First-principles data

r²SCAN+SOC run on BiLaTe (100) (Pnma, #62), 16.0 Å thick layer finished: surface energy = 0.93 J/m²
SevenNet-0 (machine-learned potential) run on Mg2MnIr5B2 (P4/mbm), Ru substituting for Ir (4-fold site), 1 in 20 (remark: not the ground state) finished: substitution energy = 0.05 eV
HSE run on AlB2N3 (P63/mcm), sheet, 3 layers finished: theoretical smallest direct gap = 4.580 eV
PET-OMAD-S (machine-learned potential) run on PtTa4 (I4/m, #87) (remark: without LO-TO splitting) finished: top optical phonon = 186 cm⁻¹
GGA-PBEsol run on HfY5P6 (010) (C2/m, #12), 5.9 Å thick layer finished: work function = 3.36 eV
HSE run on In3Al2LiS4Se4 (P-4, #81) finished: theoretical band gap = 2.54 eV
optB86b-vdW run on FeAl (Pm-3m), Ta substituting for Fe, 1 in 16 finished: density of states within about 0.4 eV of the Fermi level = 1.156 states/eV per atom, spin polarisation near the Fermi level = -37.89 %, net spin moment of the cell = 5.882 μB, largest spin moment on one atom = 0.509 μB
HSE run on Ba2MgAs2 (Cmc21), (100) surface, 9.1 Å film finished: mean distance to the nearest neighbour = 2.850 Å, distance between the film's outermost nuclei = 7.224 Å, shortest distance between two atoms = 2.581 Å
r²SCAN run on Ni2HfSi2 (I4/mmm, #139), point defect Ag_Ni, 1-in-10 replacement finished: density of states within about 0.4 eV of the Fermi level = 0.482 states/eV per atom
r²SCAN run on BaTiO3 (Amm2), Lu substituting for Ba, 1 in 8 finished: theoretical widest gap near the Fermi level = 2.617 eV, theoretical gap between filled and empty levels = 0.000 eV [measured: undoped BaTiO3 (tetragonal, P4mm): band gap = 3.3 eV]
vdW-DF3-opt1 run on PtMn3Nb2 (R-3m, #166) finished: density of states within about 0.4 eV of the Fermi level = 1.133 states/eV per atom
PET-OMAD-S (machine-learned potential) run on CuPd2Mg (P4/mmm, #123), point defect V_Mg⁰, 32-atom cell, chemical potentials of the pure elements (remark: doubtful: it relaxed to a cell whose proportions differ from the given one's by over 8%) finished: defect formation energy = 2.82 eV
GGA-PBEsol run on SnMnSb2O8 (Cmmm, #65) (remark: not the ground state) finished: longitudinal speed of sound in a polycrystal = 6.442 km/s, transverse speed of sound in a polycrystal = 3.303 km/s, elastic Debye temperature = 482.2 K
HISS run on CuY6Se3S2 (010) (C2/m, #12), 17.8 Å thick layer finished: density of states within about 0.2 eV of the Fermi level = 0.242 states/eV per atom
r²SCAN run on Ba3SrCa4Bi4S2 (Amm2) finished: mean electron mass = 0.24 electron masses
GGA-PBEsol run on Al4Pt7Sn (Cm, #8), large pair separation finished: density of states within about 0.4 eV of the Fermi level = 0.348 states/eV per atom
HSEsol run on In4NP3 (Amm2) finished: theoretical gap between filled and empty levels = 0.054 eV
HISS+SOC run on GaCdAgTe3 (010) (Cm, #8), 6.7 Å thick layer finished: electron affinity = 3.76 eV
r²SCAN+D3(BJ) run on HfZrSe2Te2 (P-3m1), Sb substituting for Se (next to 3 Hf), 1 in 16 finished: substitution energy = 2.44 eV
HSE run on Sn3TiO8 (Immm, #71) finished: theoretical band gap = 3.82 eV
GGA-PBEsol run on ZnHg2La (Fm-3m, #225), point defect Cd_Zn, 1-in-8 replacement finished: density of states within about 0.4 eV of the Fermi level = 0.411 states/eV per atom
HSE run on CdO (111) (Pm-3n, #223), 3.6 Å thick layer finished: ionization potential = 6.71 eV
HSE run on ZrTeS4, point defect Se_S (next to 2 Te and 1 Zr) in a sheet, 1-in-48 replacement (remark: doubtful: the cells may differ in a second way, such as a distortion that only some of them made, so their differences needn't come from the stated change) finished: electron affinity = 4.57 eV
DFT-LDA run on delta-Al3Pd2 (11-20), 6.3 Å thick layer (remark: doubtful: the k-mesh, or the interpolation on it, may be too coarse) finished: density of states within about 0.2 eV of the Fermi level = 0.475 states/eV per atom